Calculations on magnesium-doped HfO₂ in the polar Pca2_1 phase, Mg on 6.25% of cation sites with compensating V_O on 3.12% of O sites ((001) film, 0% biaxial strain, one Hf₃₀Mg₂O₆₂ SQS) with r2SCAN+rVV10 yield an effective coordination number (ECN) of Mg of 5.1, a mean bond distance of Mg to its bonded neighbours of 2.073 Å, an effective coordination number (ECN) of Hf of 6.6, a mean bond distance of Hf to its bonded neighbours of 2.125 Å, an effective coordination number (ECN) of O of 3.4 and a mean bond distance of O to its bonded neighbours of 2.122 Å.
With r2SCAN+rVV10, we obtain for Mg-doped m-Hf₀.₅Zr₀.₅O₂ (P21/c), 6.25 cat% Mg, with 3.12% compensating O vacancies (in-plane lattice fixed to the polar phase's (111) plane at +2% biaxial strain, most stable orientation of this phase, one Hf₁₅Zr₁₅Mg₂O₆₂ special quasirandom structure) an effective coordination number (ECN) of Mg of 5.7, a mean bond distance of Mg to its bonded neighbours of 2.107 Å, an effective coordination number (ECN) of Hf of 6.6, a mean bond distance of Hf to its bonded neighbours of 2.117 Å, an effective coordination number (ECN) of Zr of 6.6 and a mean bond distance of Zr to its bonded neighbours of 2.136 Å.